bare Ru(0001) surface, O atom (bonded to C; one of 3 alike) of intact adsorbed Cr(CO)6, surface concentration Γ = 0.99 nm⁻² / r²SCAN ΔSCF on r²SCAN+rVV10 geometries (remark: not checked against measurements; at best metastable, as a reacted form is lower) / O 1s BE shift, initial-state part (adsorbate-free surface WF added, reference: O bonded to C in gas-phase Cr(CO)6): 0.12 eV
SiO2/GaN (polar faces), O atom (bonded to 4 Ga at 1.97 to 2.19 Å; 0.2 Å from the defect's centre; 1.4 Å into the GaN from the interface at the Ga face (0001) of GaN) at an N vacancy (charge 0; spin moment 1 μB; 1.3 Å into the GaN from the interface at the Ga face (0001) of GaN) in a stack / PBEsol ΔSCF on HSE06 geometries (remark: atoms' shifts narrowly missed their lab check; one small model of the interface; atoms move off their sites; includes this model's interface dipole) / initial-state contribution to the O 1s core-level shift relative to the mean line position inside defect-free amorphous SiO2: 1.87 eV / total minus initial-state O 1s BE shift, both measured from the mean line inside the amorphous SiO2 with the defect absent: -2.10 eV
Si(001)–SiO2 interface subjected to a biaxial compression of 1.5%, O atom (bonded to 2 Si at 1.60 to 1.71 Å with an angle of 140°; 3.0 Å from the defect's centre; 1.8 Å into the amorphous SiO2 from the interface) at interstitial O (charge -1; spin moment 1 μB; 4.1 Å into the amorphous SiO2 from the interface) in a stack / PBEsol ΔSCF on HSE06 geometries (remark: atoms' shifts narrowly missed their lab check; one small model of the interface; includes a wider rearrangement of the stack; atoms move off their sites; a lower structure may be missing; not converged with the cell's size) / initial-state contribution to the O 1s core-level shift relative to the mean line position inside defect-free amorphous SiO2: -0.92 eV
(001) facet of monoclinic-phase HfO2, fluorinated to 7.6 bridging F per nm², O atom (bonded to Ru; one of 3 alike) of intact adsorbed RuO4, surface concentration Γ = 0.95 nm⁻² / r²SCAN ΔSCF on r²SCAN+rVV10 geometries (remark: its lab check passed, but had no case like this; one of several forms of this termination; the surface is metastable, as it has a lower form) / O 1s XPS shift due to initial-state effects, measured from the substrate's own peak: 2.59 eV
bare, unpassivated (111) Cu2O, O atom (bonded to C, and to 2 Cu of the surface) of intact adsorbed Mo(CO)6, surface concentration Γ = 0.81 nm⁻² / r²SCAN ΔSCF on r²SCAN+rVV10 geometries (remark: not checked against measurements; another termination may be more stable; the surface is metastable, as it has a lower form; partly dissociated, with a bond stretched by over 18%; includes a rearrangement of the slab; a bond of the surface opens) / initial-state part of the O 1s shift (relative to O bonded to C in gaseous hexacarbonylmolybdenum): -1.25 eV
β-Si3N4(0001) with 6.0 NH2 and 6.0 NH per nm², O atom (in a molecule with no bond to the surface; bonded to C; accepting an H bond from N, accepting an H bond from O) of intact adsorbed 2,2,6,6-tetramethyl-3,5-heptanedione (enol), coverage 0.67 per nm² / r²SCAN ΔSCF on r²SCAN+rVV10 geometries (remark: not checked against measurements) / initial-state part of the O 1s shift (relative to O bonded to C in gaseous Hthd): 0.13 eV
o-Hf0.5Zr0.5O2(100) on a-SiO2, O atom (bonded to 1 Si at 1.63 Å, 1 Hf at 2.08 Å and 1 Zr at 2.34 Å; 3.2 Å from the defect's centre; at the interface) at an O vacancy with added F (charge 0; spin moment 1 μB; 0.7 Å into the orthorhombic Hf0.5Zr0.5O2 from the interface) in a stack / PBEsol ΔSCF on HSE06 geometries (remark: atoms' shifts narrowly missed their lab check; one small model of the interface; the alloy is an ordered stand-in) / initial-state contribution to the O 1s core-level shift, referenced to the mean line in defect-free orthorhombic Hf0.5Zr0.5O2: -0.03 eV / final-state term of ΔE_B(O 1s) relative to the mean E_B inside defect-free orthorhombic Hf0.5Zr0.5O2: 0.50 eV
HfO2/SiO2/Si0.75Ge0.25(001) (channel strained to Si), O atom (bonded to 2 Si at 1.61 to 1.63 Å with an angle of 143°; 4.8 Å from the defect's centre; 1.1 Å into the amorphous SiO2 from the Si0.75Ge0.25/SiO2 interface at the channel's upper face) at a Si vacancy with added 3 H (charge 0; spin moment 1 μB; 2.9 Å into the Si0.75Ge0.25 from the Si0.75Ge0.25/SiO2 interface at the channel's upper face) in a stack / PBEsol ΔSCF on HSE06 geometries (remark: atoms' shifts narrowly missed their lab check; one small model of the interface; the alloy is an ordered stand-in) / initial-state component of the O 1s CLS vs. the same atom in the defect-free cell: 0.00 eV / final-state component of the O 1s CLS vs. the same atom in the defect-free cell: 0.01 eV
hydroxylated wurtzite ZnO(10-10) bearing terminal OH, bridging OH and H2O at 3.0, 3.0 and 3.0 per nm² respectively, surface O atom (bonded to H, and to Mo of the adsorbate; donating an H bond to O; 2.3 Å above the adsorbate-free surface's top heavy atom) beside reacted MoO2Cl2 (split into ClHMoO3 (with OH from the slab, with no bond to the surface) and Cl (on Zn)), surface concentration Γ = 0.75 nm⁻² / r²SCAN ΔSCF on r²SCAN+rVV10 geometries (remark: its lab check passed, but had no case like this; other products may be lower) / O 1s XPS shift due to initial-state effects, measured from the substrate's own peak: 0.85 eV
amorphous ZrO2 on amorphous Al2O3, O atom (bonded to 2 Zr at 1.94 to 1.96 Å with an angle of 164°; 2.5 Å from the defect's centre; 3.3 Å into the amorphous ZrO2 from the interface) at an O vacancy (charge +1; spin moment 1 μB; 5.7 Å into the amorphous ZrO2 from the interface) in a stack / PBEsol ΔSCF on HSE06 geometries (remark: atoms' shifts narrowly missed their lab check; one small model of the interface) / initial-state contribution to the O 1s core-level shift relative to the mean line position inside defect-free amorphous ZrO2: 0.06 eV / total minus initial-state O 1s BE shift, both measured from the mean line inside the amorphous ZrO2 with the defect absent: -0.03 eV
amorphous SiO2 on amorphous InGaZnO4, O atom (bonded to 1 Ga at 1.82 Å and 2 Zn at 2.00 to 2.05 Å; 2.6 Å from the defect's centre; 6.8 Å into the amorphous InGaZnO4 from the interface) at W on Ga's site with added H (charge +3; spin moment 1 μB; 6.8 Å into the amorphous InGaZnO4 from the interface) in a stack / PBEsol ΔSCF on HSE06 geometries (remark: atoms' shifts narrowly missed their lab check; one small model of the interface; includes a wider rearrangement of the stack; an unsure alignment) / initial-state contribution to the O 1s core-level shift relative to the mean line position inside defect-free amorphous InGaZnO4: 0.75 eV / total minus initial-state O 1s BE shift, both measured from the mean line inside the amorphous InGaZnO4 with the defect absent: 0.06 eV
HfSiO4 on Si(001), O atom (bonded to 2 Si at 1.65 Å with an angle of 143°; 1.7 Å from the defect's centre; at the interface) at a Si dangling bond (backed by two Si and one O) (charge 0; spin moment 1 μB; 0.6 Å into the Si from the interface) in a stack / PBEsol ΔSCF on HSE06 geometries (remark: atoms' shifts narrowly missed their lab check; one small model of the interface) / initial-state contribution to the O 1s core-level shift relative to the mean line position inside defect-free amorphous HfSiO4: 0.31 eV / total minus initial-state O 1s BE shift, both measured from the mean line inside the amorphous HfSiO4 with the defect absent: -0.72 eV
hydroxylated hexagonal La2O3(0001), with 10.0 OH per nm², O atom (in C3H8AlO2; bonded to H and Al; accepting an H bond from O) of the adsorbed product of the step O-AlMe(OiPr)* + H2O → O-Al(OH)(OiPr)* + CH4 (earlier: AlMe2(OiPr) monomer binds at O-H and loses Me as CH4), coverage 0.83 per nm² / r²SCAN ΔSCF on r²SCAN+rVV10 geometries (remark: its lab check passed, but had no case like this; one of several forms of this termination; the surface is metastable, as it has a lower form; the substrate's O line converged slowly; the product may have lower forms) / O 1s XPS shift due to initial-state effects, measured from the substrate's own peak: 1.40 eV
α-cristobalite SiO2(101) with 4.9 Si-CH3 per nm², O atom (in O4Ru; bonded to Ru, and to C of the surface) of reacted RuO4 (turned into CH3O4Ru (with CH3 from the slab, on Si)), coverage 0.61 per nm² / r²SCAN ΔSCF on r²SCAN+rVV10 geometries (remark: not checked against measurements; other products may be lower) / initial-state term of ΔE_B(O 1s) relative to O attached to Ru in RuO4 gas: -1.10 eV
clean bixbyite In2O3(111) surface, surface O atom (bonded to O and 2 In; 0.2 Å below the adsorbate-free surface's top heavy atom) beside reacted F2 (split into 2 × F (on In)), surface concentration Γ = 0.56 nm⁻² / r²SCAN ΔSCF on r²SCAN+rVV10 geometries (remark: its lab check passed, but had no case like this; other products may be lower) / O 1s XPS shift due to initial-state effects, measured from the substrate's own peak: 1.68 eV
dimerized (100) surface of Si0.5Ge0.5 with (2×1) periodicity and one chlorine atom adsorbed on each dimer atom, O atom (in Cl2MoO2; bonded to Mo, and to Si of the surface) of reacted MoO2Cl2 (turned into Cl3MoO2 (with Cl from the slab, on Si)), surface concentration Γ = 0.82 nm⁻² / r²SCAN ΔSCF on r²SCAN+rVV10 geometries (remark: not checked against measurements; one random arrangement of the alloy; other products may be lower) / initial-state term of ΔE_B(O 1s) relative to O attached to Mo in MoO2Cl2 gas: 0.23 eV
clean α-Al2O3(0001) surface, O atom (bonded to C, and to Al of the surface; O-C 1.24 Å, O-surface Al 1.95 Å) of intact adsorbed dicobalt hexacarbonyl tert-butylacetylene, surface concentration Γ = 0.73 nm⁻² / r²SCAN ΔSCF on r²SCAN+rVV10 geometries (remark: not checked against measurements; a bond of the surface opens) / initial-state part of the O 1s shift (relative to O bonded to C in gaseous CCTBA): -1.03 eV